DFT results

We ran DFT-PBEsol on intermetallic Zr2Ti2CoPt (C2/m) (ε_biax = -2% in the (100) plane) and found that its d_max from Co to its first coordination shell is 2.584 Å and its strain component in the direction normal to (100) is 2.123 %. We ran DFT (LDA) on the iron cobalt boride FeCoB (Ima2) (ε_biax = -1.5% in the (001) plane) and found that its d_max from Co to its first coordination shell is 2.638 Å and its strain component in the direction normal to (001) is 1.399 %. We ran DFT-PBEsol on CoZrN2Cl (F222) (ε_biax = +1.2% in the (001) plane) and found that its d_max from Co to its first coordination shell is 1.776 Å and its strain component in the direction normal to (001) is -1.141 %. When intermetallic Mn3Co3Sn2 (Amm2) is calculated with DFT-PBE, the d_max from Co to its first coordination shell is 2.940 Å. We ran DFT-PBE on the vanadium cobalt silicide VCoSi (Pnma) (ε_biax = -3% in the (100) plane) and found that its d_max from Co to its first coordination shell is 2.308 Å and its strain component in the direction normal to (100) is 2.740 %. When intermetallic Co2Al13Cd (Amm2) is calculated with DFT-PBE, the d_max from Co to its first coordination shell is 2.780 Å. We ran DFT-PBEsol on intermetallic CoNiAl2 (Pm) (ε_biax = +0.8% in the (001) plane) and found that its d_max from Co to its first coordination shell is 3.035 Å and its strain component in the direction normal to (001) is -0.437 %. We ran DFT-PBE on Ir2CoNi5Si8 (Pm) (-1% uniaxial strain along [010]) and found that its d_max from Co to its first coordination shell is 2.856 Å and its average Poisson strain is 0.418 %. When CoPd (Cmmm) (+2% uniaxial strain along [001]) is calculated with DFT-PBEsol, the d_max from Co to its first coordination shell is 2.630 Å and the average Poisson strain is -0.749 %. We ran DFT-PBEsol on FeCo3Ni (Cm) (-2.25% biaxial strain in the (001) plane) and found that its d_max from Co to its first coordination shell is 2.513 Å and its strain component in the direction normal to (001) is 2.375 %. When Co2GeSi (P21) (+3% uniaxial strain along [100]) is calculated with DFT-PBE, the d_max from Co to its first coordination shell is 2.883 Å and the average Poisson strain is -0.881 %. When CoNiSi2 (Pmn21) (+1% biaxial strain in the (001) plane) is calculated with DFT-PBEsol, the d_max from Co to its first coordination shell is 2.708 Å and the strain component in the direction normal to (001) is -0.890 %. We ran DFT-PBE on CoNiGeSi (P2_1) (-2.4% strain applied along the [100] axis) and found that its d_max from Co to its first coordination shell is 2.927 Å and its average Poisson strain is 0.862 %. When intermetallic CoAl (Cm) (ε_biax = -1% in the (010) plane) is calculated with DFT-PBEsol, the d_max from Co to its first coordination shell is 2.848 Å and the strain component in the direction normal to (010) is 0.885 %. We ran DFT-PBEsol on intermetallic Fe2Co (Fmmm) (ε_biax = -0.75% in the (010) plane) and found that its d_max from Co to its first coordination shell is 2.428 Å and its strain component in the direction normal to (010) is 0.547 %. We ran DFT-PBE on intermetallic RuCo11 (Pmm2) (ε_biax = -2% in the (001) plane) and found that its d_max from Co to its first coordination shell is 2.572 Å and its strain component in the direction normal to (001) is 1.594 %. We ran DFT-PBEsol on the chromium cobalt bromide CrCoBr4 (Cmmm) and found that its d_max from Co to its first coordination shell is 2.580 Å. We ran rVV10 on the cobalt lead hydride CoPbH3 (Cmcm) (at 1 GPa) and found that its d_max from Co to its first coordination shell is 1.648 Å and its volumetric strain is -2.738 %. We ran DFT-PBE on Fe2Co2PtNi7 (Pmm2) (+1.5% biaxial strain in the (001) plane) and found that its d_max from Co to its first coordination shell is 2.592 Å and its strain component in the direction normal to (001) is -1.826 %. We ran DFT-PBE on intermetallic IrCo4Al7 (Pmmm) (ε_biax = -0.5% in the (001) plane) and found that its d_max from Co to its first coordination shell is 2.727 Å and its strain component in the direction normal to (001) is 0.194 %. We ran DFT-PBEsol on KCoO2 (Cmme) (+2% biaxial strain in the (110) plane) and found that its d_max from Co to its first coordination shell is 1.742 Å and its strain component in the direction normal to (110) is -0.850 %. When intermetallic IrCo5 (Amm2) (ε_biax = -1% in the (100) plane) is calculated with DFT-PBE, the d_max from Co to its first coordination shell is 2.599 Å and the strain component in the direction normal to (100) is 0.638 %. We ran DFT-PBEsol on intermetallic LaCoAl4 (Pmma) (-0.8% strain applied along the [001] axis) and found that its d_max from Co to its first coordination shell is 2.555 Å and its average Poisson strain is 0.161 %. When the ruthenium cobalt nickel silicide RuCo3NiSi10 (Imm2) is calculated with DFT-r2SCAN, the d_max from Co to its first coordination shell is 2.318 Å.